formula & symmetry & theory & remark & formation enthalpy [eV atom⁻¹] \\
\hline
HfPb2 & P4/nmm & HSE06 & - & 0.19 \\
tetragonal ZrLaSi & P4/nmm & PBEsol & - & -0.62 \\
trigonal ZnCdSSe & P3m1 & MS-B86bl & - & -0.60 \\
Cs2Li2HfSe4 & C222 & r2SCAN+rVV10+SOC & doubtful: it includes the strain energy of another functional's geometry & -1.54 \\
orthorhombic RhB2 & Pmmn & r2SCAN & - & -0.11 \\
trigonal W2ReV3P6 & P-31m & r2SCAN & - & -0.64 \\
tetragonal CuRuLaB2 & I-4m2 & HSE06 & - & -0.27 \\
trigonal Zn2Pt2LaSr & P-3m1 & LDA & - & -0.76 \\
Cu3S2Se & R3m & SevenNet-0 (machine-learned potential) & - & -0.17 \\
orthorhombic SnCa3F2 & Cmcm & r2SCAN & - & -2.50 \\
trigonal GeBi4STe6 & P-3m1 & r2SCAN+rVV10+SOC & - & -0.20 \\
trigonal Zn3CdMg2S6 & P3m1 & optB86b-vdW & - & -1.08 \\
orthorhombic Hg3CdS3Te & Pmn21 & r2SCAN-L & doubtful: it includes the strain energy of another functional's geometry & -0.27 \\
orthorhombic CdPb3S4 & Pmmm & SevenNet-l3i5 (machine-learned potential) & - & -0.52 \\
monoclinic InAu6 & C2/m & r2SCAN+SOC & - & -0.08 \\
monoclinic MgCa5SSe5 & Cm & N12 & - & -1.72 \\